Within r²SCAN+rVV10, a surface O atom (bonded to Ga, and to Si of the adsorbate; 0.3 Å below the adsorbate-free surface's top heavy atom; one of 2 alike) beside the adsorbed product of the step O-H* + O-SiH(NMe2)2* → (O)2SiH(NMe2)* + HNMe2 (earlier: SiH(NMe2)3 binds at O-H and loses NMe2 as HNMe2) on non-crystalline InGaZnO4 carrying 6.9 OH per nm² of surface (coverage 0.86 per nm²) (remark: one small patch, and a learned potential made the glass; the surface is metastable, as it has a lower form; the product may have lower forms) is found to have a bond length O-Ga of 1.81 Å and a bond length O-Si (to the adsorbate) of 1.62 Å.